First-principles data

According to HSE06 on r2SCAN+rVV10 geometries, a polar o-phase (Pca21) HfO$_{2}$ (111) film with 3 layers of metal ions and vacuum on both sides (polar axis c, with 4 H2O taken up on each face per 45 Å² cell) (remark: not checked against measurements; includes the effect of the field from its faces' net charge) has a slab energy in excess of the bulk crystal and free H$_{2}$O at 0 K, divided by the total area of both surfaces of -0.155 J/m^2 and an E$_{form}$ from bulk monoclinic P21/c and free molecular H$_{2}$O at 0 K of 0.2 meV per cation. According to one-shot HSE06 on r2SCAN+rVV10 orbitals and geometries, a polar o-phase (Pca21) Hf$_{0.5}$Zr$_{0.5}$O$_{2}$ (111) film with 8 layers of metal ions and vacuum on both sides (polar axis c, Hf and Zr in alternate planes, bare) (remark: not checked against measurements; includes the effect of the field from its faces' net charge) has a surface excess energy per unit area relative to the parent crystal, averaged over both sides of 1.374 J/m^2 and an energy with respect to the bulk monoclinic (P21/c) phase of 309.4 meV per cation. According to HSE06 on r2SCAN+rVV10 geometries, an unsupported 6-cation-layer ZrO$_{2}$ (100) slab cleaved from the tetragonal P42/nmc phase (indexed on a 3.6 × 3.6 × 5.2 Å cell, bare) (remark: not checked against measurements; the film left that phase as it relaxed, and what it became depends on the search) has a surface excess energy per unit area relative to the parent crystal, averaged over both sides of 1.127 J/m^2, an energy with respect to the bulk monoclinic (P21/c) phase of 534.1 meV per cation and a size of the vacuum-level shift from one face to the other of 0.00 eV.